Q: What does DFT-HSE06 give for Ru incorporated on the Al sublattice (Ru_{Al}) in corundum (alumina) (charge +2, spin 3/2, about C3 symmetry, nucleus: Al with 6 O at 1.82 to 2.05 Å, 3.6 Å from the atom with the most spin, mean of 3 alike) (remark: the isotropic part lacks core polarization)?
A: The a_iso(²⁷Al) is 1.04 MHz and the b(²⁷Al) = (A_∥ − A_iso)/2 is 0.65 MHz.

Task: estimate the r2SCAN on HSE06 geometries result for Pt incorporated on the Al sublattice (Pt_{Al}) in aluminum nitride (charge +1, spin 1, about C3v symmetry, nucleus: Al with 4 N at 1.87 to 1.91 Å, 2.99 Å from the atom with the most spin, mean of 3 alike) (remark: the isotropic part lacks core polarization).
Answer: a_iso(²⁷Al) -4.36 MHz and b(²⁷Al) = (A_∥ − A_iso)/2 0.41 MHz

Task: estimate the r2SCAN on HSE06 geometries result for the Al-H pair (Al_{Si}–Hᵢ) in zircon (ZrSiO₄) (charge +1, spin 1/2, about C1 symmetry, nucleus: Al with 4 O at 1.68 to 1.81 Å, part of the defect, 1.81 Å from the atom with the most spin) (remark: the isotropic part lacks core polarization).
Answer: a_iso(²⁷Al) -20.5 MHz and b(²⁷Al) = (A_∥ − A_iso)/2 1.18 MHz

Q: What does DD-PBE0 on HSE06 geometries give for Al on Ti's site next to F on O's site in rutile TiO2 (space group P42/mnm) (charge -1, spin 1/2, about C1 symmetry, nucleus: Al with 5 O at 1.87 to 1.95 Å and 1 F at 1.91 Å, part of the defect, 3.48 Å from the atom with the most spin) (remark: the isotropic part lacks core polarization)?
A: The a_iso(²⁷Al) is 0.07 MHz and the b(²⁷Al) = (A_∥ − A_iso)/2 is 0.31 MHz.

Q: What does PBEsol on HSE06 geometries give for Al on Zr's site next to Si on Zr's site in monoclinic ZrO2 (space group P21/c) (charge 0, spin 1/2, about C1 symmetry, nucleus: Al with 6 O at 1.87 to 2.02 Å, part of the defect, 4.98 Å from the atom with the most spin) (remark: a lower, rearranged state exists; the isotropic part lacks core polarization)?
A: The a_iso(²⁷Al) is 0.34 MHz and the b(²⁷Al) = (A_∥ − A_iso)/2 is 0.31 MHz.

Q: What does r2SCAN on HSE06 geometries give for Al on Si's site next to F on O's site in Si2N2O (space group Cmc21) (charge -1, spin 1/2, about C1 symmetry, nucleus: Al with 3 N at 1.83 to 1.87 Å and 1 F at 1.84 Å, part of the defect, 2.86 Å from the atom with the most spin) (remark: this charge is never the stable one; the isotropic part lacks core polarization)?
A: The a_iso(²⁷Al) is 60.2 MHz and the b(²⁷Al) = (A_∥ − A_iso)/2 is 7.86 MHz.

Task: estimate the DD-PBE0 on HSE06 geometries result for the Al-Be pair (Al_{Si}–Be_{Si}) in 4H-silicon carbide (space group #186) (4H polytype, charge 0, spin 1/2, on the hexagonal site of Si and the quasi-cubic site of Si, about Cs symmetry, nucleus: Al with 4 C at 1.95 to 2.08 Å, part of the defect, 4.46 Å from the atom with the most spin) (remark: the ground state is unsure; may be spin-contaminated; the isotropic part lacks core polarization).
Answer: a_iso(²⁷Al) 10.0 MHz and b(²⁷Al) = (A_∥ − A_iso)/2 -2.94 MHz